compound, system, theory, remark, O-H stretching frequency in the harmonic approximation [cm-1], R_O-H [angstrom], net charge on H by Bader partitioning [e]
interstitial H in amorphous In-Hf oxide (In:Hf = 5:1), "charge +1, as a hydroxyl whose O is bonded to In at 2.19 Å, In at 2.21 Å, In at 2.40 Å, In at 2.64 Å, with the next O 1.61 Å from H", r2SCAN, a learned potential made the glass; this method's wavenumbers just missed their lab check, 2969, 1.003, 0.61